Simulation summary

Calculations on TiWO4 [I-4m2] (-0.75% isotropic strain within the (001) plane) with GGA-PBEsol yield a calculated electronic band gap of 0.00 eV. With HSEsol, we obtain for Ga2Al2As3Bi [Pm] (+3% isotropic strain within the (001) plane) (remark: doubtful: the step to a band edge, which was taken from another method's bands, may not hold here) a calculated electronic band gap of 0.00 eV. With GGA-PBE, we obtain for Ga2B2N3P [Pmm2] a calculated electronic band gap of 0.00 eV. Calculations on 3C-GeC (-0.75% isotropic strain within the (110) plane) with GW (G0W0@PBEsol) yield a calculated electronic band gap of 2.21 eV. With DFT-LDA, we obtain for Ba2SiO4 [Pnma] (at a pressure of 6 GPa) a calculated electronic band gap of 5.01 eV. With r²SCAN, we obtain for Ba2PbSnO6 [P4/mmm] (+0.5% uniaxial strain along [110]) a calculated electronic band gap of 0.00 eV. With vdW-DF2, we obtain for VNiSi [F-43m] a calculated electronic band gap of 0.00 eV. With GGA-PBE, we obtain for ThCr2Si2-type LaCo2P2 (+2% isotropic strain within the (110) plane) a calculated electronic band gap of 0.00 eV. As measured, unstrained LaCo2P2 (I4/mmm) has a band gap of 0 eV (a metal, no gap). With PBE0@PBE, we obtain for calcite-type GaBO3 (+3% equibiaxial strain in (0001), other strain components zero) a calculated electronic band gap of 5.50 eV. With DFT-LDA, we obtain for TaV2W3 [Cmmm] (-1.5% uniaxial strain parallel to [100]) a calculated electronic band gap of 0.00 eV. With r2SCAN+D4, we obtain for Hg4S3Te [I-42m] (Fmm2 site ordering) a calculated electronic band gap of 0.00 eV. With GGA-PBEsol, we obtain for CsCl-type AlPd (+1.6% uniaxial strain parallel to [110]) a calculated electronic band gap of 0.00 eV. Calculations on GeSc2Se2Te2 [I-4m2] (-2.4% biaxial strain in the (001) plane) with TASK yield a calculated electronic band gap of 0.68 eV. Calculations on alpha-Bi2O3 [P21/c] (+3% isotropic strain within the (010) plane) with r²SCAN yield a calculated electronic band gap of 2.64 eV. Experimentally, unstrained Bi2O3 (α, monoclinic, P21/c) has a band gap of 2.8 eV. With GW (G0W0@PBE), we obtain for wurtzite AlN [P63mc] (-4.5% uniaxial strain along [11-20]) a calculated electronic band gap of 5.78 eV. When unstrained AlN (hexagonal, P63mc) is measured, the band gap is 6.0 eV. With r2SCAN+D3(BJ), we obtain for CaMgCd2Cl8 [P2/m] a calculated electronic band gap of 4.45 eV.